Simulation summary

Task: estimate the HSE06@PBE result for ZnK6S4 (space group P6_3mc) (under uniaxial strain of +1.5% in the [11-20] direction, other dimensions fixed).
Answer: calculated E_g (direct) 2.997 eV